{"compound": "Si(111) with a single hydrogen atom chemisorbed on each first-layer silicon atom", "system": "etch step (*Si)GeCl3 + HCl(g) → *SiH + GeCl4(g) (HCl breaking the last Ge-Si back bond), cell area 1.15 nm²", "method": "r²SCAN+rVV10", "length of the new Si-H bond in the product [Å]": 1.50}
{"compound": "α-cristobalite SiO2(101) with single silanols (one OH per surface Si) at 4.9 per nm²", "system": "reaction O-SiH(NMe2)2* → O-SiH2(NMe2)* + MeN=CH2 (β-hydride elimination; following O-H* + SiH(NMe2)3 → O-SiH(NMe2)2* + HNMe2; the grafted Si is bonded to one O of the surface), 1.63 nm² supercell", "method": "r²SCAN+rVV10", "length of the new Si-H bond in the product [Å]": 1.49}
{"compound": "(100)-(2×1) Si0.5Ge0.5 with one H on each dimer atom", "system": "etch step (*Si)GeF3 + HF(g) → *SiH + GeF4(g) (HF breaking the last Ge-Si back bond; once the site has reacted with 2 HF), initial bond lengths at one Ge site: Ge–F 1.72, 1.74, 1.74 Å, Ge–Si 2.39 Å, cell area 1.22 nm²", "method": "r²SCAN+rVV10", "remark": "one random arrangement of the alloy", "length of the new Si-H bond in the product [Å]": 1.49}